Calculated properties

DFT (r2SCAN) predicts that La3Mg2Co in #65 has an ωp of 3.07 eV, a square root of the mean-square Fermi velocity of 3.34 ×10⁵ m/s, a resistivity–mean free path product (ρλ) of 18.9 ×10⁻¹⁶ Ω m², a minimum plasma frequency of 2.66 eV, an ωp,max of 3.66 eV and a resistivity × MFP along the best axis of 14.0 ×10⁻¹⁶ Ω m².

r2SCAN+U predicts that nickel aluminum oxide (NiAl2O4) in #8 has a VB1–VB2 splitting in the spin channel of the VBM of 0.08 eV.

r2SCAN+rVV10 predicts that K3Ba2US6 in #12 has an energy above hull (E_hull) of 0.0 meV atom⁻¹, an energy of cohesion of 4.56 eV per atom, a theoretical density of 3.81 g cm⁻³ and a ΔEf with SOC of -1.931 eV per atom.

r2SCAN+rVV10 predicts that diindium pentatelluride(II) has an electron occupation of the 5s subshell per indium atom of 1.1, a centre of gravity of the occupied In 5s states with respect to the top of the valence band of -5.80 eV, an electron occupation of the 5p subshell per indium atom of 1.7, an electron occupation of the 5s subshell per tellurium atom of 1.8, a centre of gravity of the occupied Te 5s states with respect to the top of the valence band of -10.73 eV and an electron occupation of the 5p subshell per tellurium atom of 4.2.